Ba<sub>2</sub>ScO<sub>4</sub> (barium scandium oxide) (space group I4/mmm, no. 139), (100) slab, 4.1 Å film
functional: PBEsol
work function: 4.2 eV

HfTiCu intermetallic (space group P4/mmm, no. 123)
functional: PBEsol
elastic constant C33: 170.7 GPa
elastic constant C44: 81.12 GPa
Poisson's ratio (Hill average): 0.309
longitudinal speed of sound in a polycrystal: 4.638 km/s
transverse speed of sound in a polycrystal: 2.438 km/s
elastic Debye temperature: 319.0 K

Zr<sub>5</sub>Fe<sub>4</sub>Co intermetallic (space group P4/mmm, no. 123)
functional: r2SCAN
net magnetic moment: 0.4 μB per atom

ZrSnO<sub>4</sub> (zirconium tin oxide) (space group I-4m2, no. 119)
functional: HISS+SOC
theoretical smallest direct gap: 6.348 eV

Ba3Fe2O8 (space group R-3m)
functional: PBEsol
net magnetic moment: 0.5 μB per atom

Li2NbO3 (space group C2/m)
functional: HSE12+SOC
theoretical band gap: 2.1 eV

Rb2ZrCl4Br2 (space group I4/m), Ta substituting for Zr, 1 in 4
functional: PBEsol
net spin moment of the cell: 1 μB
largest spin moment on one atom: 0.648 μB

Al<sub>4</sub>Zr<sub>2</sub>C<sub>5</sub> (aluminum zirconium carbide) (space group R-3m, no. 166), Na<sub>Zr</sub> defect, 1 in 6
functional: LDA
remark: doubtful: it includes the strain energy of another functional's geometry
substitution energy: 6.6 eV

YRe<sub>4</sub>Si<sub>2</sub> (yttrium rhenium silicide) (space group P4<sub>2</sub>/mnm, no. 136), (001) slab, 8.2 Å film
functional: HSE06
work function: 4.6 eV

MgPb<sub>6</sub>S<sub>7</sub> (magnesium lead sulfide) (space group C2/m, no. 12)
functional: MACE-MPA-0 (machine-learned potential)
bulk modulus: 43 GPa

Rh<sub>5</sub>Pt<sub>2</sub> intermetallic (space group I4/mmm, no. 139), (100) slab, 4.0 Å film
functional: PBEsol
work function: 4.8 eV

Ni3AgSn3 (space group Cm)
functional: HSE06
theoretical band gap: 0.0 eV